Task: estimate the G₀W₀@r2SCAN + r2SCAN relaxation energies result for aluminum-site phosphorus (P_Al) in CuAu-ordered GaAlAs2 (P-4m2, tetragonal) (atomically ordered alloy) (remark: a charge may not be stable; not converged with the cell's size; not checked against measurements).
Answer: acceptor ionization energy (0/-) 1.93 eV

Task: estimate the rev-vdW-DF2 on r2SCAN+rVV10 geometries result for the reaction Hf-O + CH3OH → Hf-OCH3 + H-O of one molecule with one Hf-O bond in amorphous HfO2 (at one 2.25 Å bond picked for a low product, with the attacked Hf bonded to 6 O, and the leaving O to 3 Hf at angles of 106° and 140° to the bond) (remark: the same calculation in r2SCAN+rVV10 missed its lab check on reaction energies; a learned potential made the glass; other bonds change too; the search is unsure in glasses with a metal; the molecule splits at another bond first; the attacked bond doesn't fully break).
Answer: ΔEr with respect to the isolated gas molecule and the empty glass host (exothermic if < 0) 0.01 eV

Task: estimate the PBEsol ΔSCF on r2SCAN+rVV10 geometries result for an N atom (bonded to 2 N, and to Rh of the surface) of intact adsorbed benzotriazole on bare Rh(111) surface (θ = 1.01 nm⁻²) (remark: its lab check passed, but had no case like this).
Answer: N 1s binding energy (referenced to the Fermi level, calibrated to one measured line) 399.35 eV

Q: What does HSE06 on r2SCAN geometries give for the shifted antiphase boundary on (110) in CdTe (F-43m) (after sliding sideways from the ideal structure, repeated every 30 Å) (remark: not checked against measurements)?
A: The computed band gap of the unfaulted crystal is 1.512 eV.

Q: What does ωB97X-D3(BJ) give for the gas-phase reaction of PtCl2(CO)2 with CH3CH2I giving the oxidative-addition product Pt(C2H5)Cl2I(CO)2?
A: The internuclear distance R(C-I) of the ruptured bond in the reaction product is 3.34 angstrom, the Mayer bond order (MBO) of the cleaved C–I bond in the product is 0.03, the length of the new platinum–carbon bond in the reaction product is 2.08 angstrom, the Mayer bond order of the new Pt-C bond in the product is 0.82, the length of the new platinum–iodine bond in the reaction product is 2.61 angstrom and the Mayer bond order of the new Pt-I bond in the product is 0.79.

Q: What does PBEsol on HSE06 geometries give for the mean line of the regular O atoms inside the amorphous SiO2 in a stack of polar-face SiO2/4H-SiC interface model 3 (remark: one small model of the interface)?
A: The site-to-site standard deviation of the initial-state O 1s binding energy shift is 0.10 eV.

Task: estimate the rev-vdW-DF2 result for CN adlayer on the W(110) surface (A = 1.14 nm²) (remark: a forced packing, past saturation).
Answer: work function of the adsorbate-covered surface at 7.9 per nm² 5.88 eV and mean atoms-in-molecules (Bader) net charge per adsorbate at 7.9 per square nanometre -1.17 e

Task: estimate the r2SCAN+rVV10 result for H_ad on free-standing puckered single-layer GeS (remark: one charge is never the lowest in HSE06 (negative U); such values missed their lab check).
Answer: E(+/0) - E_VBM 1.24 eV, donor ionization energy (+/0) 0.74 eV, vacuum-aligned ε(+1/0) -4.10 eV, acceptor ionization energy (0/-) 1.02 eV, E_CBM - E(0/-) 0.96 eV and vacuum-aligned ε(0/-1) -4.32 eV

Task: estimate the HISS result for an N vacancy near the interface of Si3N4 on polar Al0.25Ga0.75N surfaces (amorphous Si3N4 on Al0.25Ga0.75N(000-1) (N face), interface no. 2, 1.8 Å from the interface into the Si3N4, site with 3 Si nearest neighbours) (remark: one site in one model; the same calculation in HSE06 missed its lab check).
Answer: U_eff (q = +2) 0.89 eV

Task: estimate the optB88-vdW//r2SCAN+rVV10 result for the reaction [C5H4N]* + Hf(NEtMe)4 → NEtMe* + [C5H4N]Hf(NEtMe)3* (Hf(NEtMe)4 = tetrakis(ethylmethylamido)hafnium) at a full inhibitor layer of pyridine (bound by pyridine → C5H4N* + ½ H2; 4.7 per nm²), less one molecule per cell, on pristine Cu(111) (supercell area of 1.48 nm²) (remark: not checked against measurements; a surface atom is drawn up, over an unknown barrier; from a constrained structure, not a true saddle).
Answer: apparent barrier (transition state vs. separated reactants) 1.44 eV and barrier height measured from the adsorbed state 2.75 eV

Q: What does PBEsol ΔSCF on r2SCAN+rVV10 geometries give for an In atom (bonded to 3 C, and to Si of the surface) of intact adsorbed InMe3 on clean Si(100)-p(2×2) surface with asymmetric dimers (θ = 0.85 nm⁻²) (remark: its lab check passed, but had no case like this; its calibration, in a metal, may not carry over; at best metastable, as a reacted form is lower)?
A: The In 3d5/2 binding energy (referenced to the vacuum level of the adsorbate-free surface, calibrated to one measured line) is 447.77 eV.

Task: estimate the rev-vdW-DF2 result for Co(EtCp) adsorbed on Si-terminated CoSi2(111) precovered with 16.1 Si per nm² (A = 1.49 nm²).
Answer: shortest Co–Si bond length between adsorbate and surface 2.28 angstrom, max. C-C bond length (adsorbate) 1.53 angstrom and max. Co-C bond length (adsorbate) 2.16 angstrom

Task: estimate the RPBE//rev-vdW-DF2 result for the (211) surface of Al3Ta (I4/mmm) (outer planes as cut: Al/Ta/Al/Al at depths of 0.0/0.4/0.8/1.3 Å, axes: 3.8 × 3.8 × 8.6 Å) (remark: not checked against measurements).
Answer: WF 3.82 eV
As measured, Al3Ta (phase not stated) has a work function of 3 eV (1500 K, approximate).

Task: estimate the RPBE//r2SCAN+rVV10 result for AlN(10-10), with one OH on each top Al and one H on each top N, after adsorbing 8.6 HF per nm² (cell area 0.93 nm²) (remark: a rebuilt layer, which a real surface needn't reach; the starting surface has a lower form).
Answer: shift of the vacuum level from the unmodified surface, relative to the potential deep in the slab -1.79 eV

Q: What does HSE06 give for nitrogen vacancy near the interface of silicon (001) with Si2N2O (0.4 Å into the amorphous Si2N2O from interface 1, total charge +1, reaction: among the atoms of the N vacancy + H2, a step that breaks Si-Si and H-H and forms Si-H, Si-H and Si-H) (remark: one path at one site in one model; a more direct path may be much lower; the H2 is bound to the site; not checked against measurements)?
A: The energy barrier from the initial state to the transition state is 0.03 eV and the ETS − EFS is 1.86 eV.

Q: What does r2SCAN+rVV10 give for the hcp Ru(0001) / one sheet of h-BN / hcp Ru(0001) junction (layers listed bottom up, coincidence at 13:16:13 surface cells, strain ≤ 1.4%, successive twists 14° then 14° between close-packed directions, zigzag direction for the 2D sheet) (remark: an idealized interface; a layer is distorted or partly rebuilt)?
A: The interlayer spacing (between the h-BN and the upper Ru) is 2.71 Å, the shortest B-Ru distance (between the h-BN and the upper Ru) is 2.27 Å and the shortest N-Ru distance (between the h-BN and the upper Ru) is 2.24 Å.

Task: estimate the HSE06 result for bixbyite In2O3.
Answer: interatomic distance r(O–In) to the 4th closest In atom 2.22 angstrom and k_stretch(O–In) for the 4th nearest In 3.3 eV/Å²

Q: What does r2SCAN ΔSCF on r2SCAN+rVV10 geometries give for a C atom (bonded to H and 2 C, and to 2 Mo of the surface; one of 2 alike) of intact adsorbed (2,4-dimethylpentadienyl)(ethylcyclopentadienyl)ruthenium on bare Mo(110) (coverage 0.89 per nm²) (remark: not checked against measurements; partly dissociated, with a bond stretched by over 18%)?
A: The core-level C 1s binding-energy shift (relative to C bonded to H, 2 C and Ru in gaseous Ru(EtCp)(dmpd), 1.43, 1.43 and 2.19 Å from its heavy neighbours, after adding the adsorbate-free surface's work function) is -1.01 eV, the initial-state part of the C 1s shift (relative to C bonded to H, 2 C and Ru in gaseous Ru(EtCp)(dmpd), 1.43, 1.43 and 2.19 Å from its heavy neighbours, after adding the adsorbate-free surface's work function) is 1.54 eV and the final-state (screening) part of the C 1s shift (relative to C bonded to H, 2 C and Ru in gaseous Ru(EtCp)(dmpd), 1.43, 1.43 and 2.19 Å from its heavy neighbours, after adding the adsorbate-free surface's work function) is -2.55 eV.

Q: What does PBEsol on r2SCAN geometries give for aluminum-site molybdenum (Mo_Al) in intermetallic TiAl3 (I4/mmm, tetragonal) (most favorable crystallographically distinct site) (remark: not checked against measurements)?
A: The solution energy of Mo relative to bulk Mo and bulk Al is 0.98 eV.

Q: What does r2SCAN+rVV10 give for one layer of pseudomorphic Ru on Ir(111) (remark: the added element's arrangement is assumed)?
A: The WF is 5.29 eV.

Task: estimate the r2SCAN+rVV10 result for a w-Al0.67Sc0.33N(0001) capacitor (Al(111) electrodes, shorted, V = 0) (8 cation planes thick, ordered alloy with zigzag chains of the rarer cation, fcc Al strained to fit the film, abrupt single-domain model, with 2/3 N added for each outermost cation at its top interface, polarized toward the top interface, planes counted from the interface that the polarization points away from) (remark: not checked against measurements; an electrode reconstructed).
Answer: layer-projected DOS at the Fermi energy, cation layer 7 0.00081 per eV per cation and layer-projected DOS at the Fermi energy, cation layer 8 0.025 per eV per cation

Task: estimate the r2SCAN+rVV10 result for the reaction Zr-O + HF → Zr-F + H-O of one molecule with one Zr-O bond in Zr2Al2O7 in the amorphous state (at one 2.12 Å bond picked for a low transition state, with the attacked Zr bonded to 6 O, and the leaving O to 2 Al and 1 Zr at angles of 108° and 130° to the bond, in the product) (remark: a learned potential made the glass; other bonds change too; the molecule falls apart with no barrier; the attacked bond doesn't fully break).
Answer: separation between the Zr under attack and the departing O 2.29 angstrom, Zr–F distance (attacked atom to the molecule's F) 2.35 angstrom, distance d(F–H) between the molecule's F and the H being transferred 1.75 angstrom and distance of the transferred hydrogen atom from the leaving oxygen atom 0.98 angstrom

Task: estimate the r2SCAN-D4//ωB97X-D3(BJ) result for the gas-phase dissociative electron attachment e⁻ + NHMe → CH3⁻ + NH (parent molecule: methylaminyl radical) (remark: not checked against measurements).
Answer: thermodynamic energy threshold E_thr at 0 K 3.35 eV

Task: estimate the ωB97M-V//ωB97X-D3(BJ) result for the ionizing electron–Nb(SiH3)F4 collision producing NbF4 + SiH3⁺ + 2e in the gas phase (remark: not checked against measurements).
Answer: thermodynamic energy threshold E_thr at 0 K 9.73 eV